Calculated properties

## AuCu14Al (Amm2, No. 38), v_Cu⁰ defect (site 2 of 7), 48-site supercell
HSE06 results
electronic DOS in a window of about ±0.4 eV centered on the Fermi energy: 0.233 states/eV per atom